polar orthorhombic (Pca21) Hf0.5Zr0.5O2 with Ge on 6.25% of the cation sites, stress-free, one quasi-random Hf15Zr15Ge2O64 cell, uniform polarization reversal with oxygen crossing the cation planes, through Pbcm by r2SCAN+rVV10 => saddle-point volume per cation site 32.34 Å3, theoretical bandgap energy (at the transition state) 4.15 eV
polar orthorhombic ZrO₂ (space group 29) with a cation-site Ti fraction of 3.12%, zero pressure, single Zr₃₁TiO₆₄ SQS realization, uniform (no nucleation or domain walls) switching via Pbcm with through-plane O displacement past the cations by r2SCAN+rVV10 => saddle-point volume per cation site 32.89 Å3, theoretical bandgap energy (at the transition state) 3.62 eV
wurtzite Ga0.75Sc0.25N with La on 12.5% of the cation sites, stress-free, one quasi-random Ga30Sc12La6N48 cell, uniform polarization reversal through the layered hexagonal structure by r2SCAN+rVV10 => saddle-point volume per cation site 25.53 Å3, axial ratio c/a at the transition state 1.345, theoretical bandgap energy (at the transition state) 1.63 eV
phosphorus-substituted Al₀.₆₇Sc₀.₃₃N in the wurtzite structure at an anion-site concentration of 8.33%, zero stress, single Al₃₂Sc₁₆P₄N₄₄ SQS, lowest-energy unconstrained switching path found, 48 f.u. reversed by r2SCAN+rVV10 => saddle-point volume per cation site 24.54 Å3, axial ratio c/a at the transition state 1.537, theoretical bandgap energy (at the transition state) 2.09 eV
polar Pca2₁ phase of HfO₂ with 3.12 cat.% Ca and compensating vacancies on 1.56% of O sites, (111) film, +3% biaxial strain, Hf₃₁CaO₆₃ SQS cell, homogeneous polarization switching with polar and spacer layers interchanged by r2SCAN+rVV10 (remark: another path to the same state is lower) => saddle-point volume per cation site 35.63 Å3, theoretical bandgap energy (at the transition state) 4.28 eV
h-BN-like GaN with 33.3% Y substitution on the cation sublattice, layers constrained to be planar, on a wurtzite-phase (0001) template at -2% epitaxial strain, single quasirandom Ga₃₂Y₁₆N₄₈ supercell by r2SCAN+rVV10 => crystal volume per cation-sublattice site 27.01 Å3, c/a ratio 1.690, σ∥ (mean in-plane stress, tensile positive) -11.8 GPa
polar orthorhombic (Pca21) Hf0.5Zr0.5O2 with Sc on 6.25% of the cation sites and compensating vacancies on 1.56% of the O sites, (001) film at -3% biaxial strain, one quasi-random Hf15Zr15Sc2O63 cell, uniform polarization reversal through the tetragonal structure by r2SCAN+rVV10 => saddle-point volume per cation site 32.09 Å3, theoretical bandgap energy (at the transition state) 4.33 eV
polar orthorhombic (Pca21) ZrO2 with Ba on 3.12% of the cation sites and compensating vacancies on 1.56% of the O sites, (111) film at -2% biaxial strain, one quasi-random Zr31BaO63 cell by r2SCAN+rVV10 => crystal volume per cation-sublattice site 33.38 Å3, ⟨δ_polar⟩ of the anions from fluorite sites 0.310 Å, σ∥ (mean in-plane stress, tensile positive) -8.0 GPa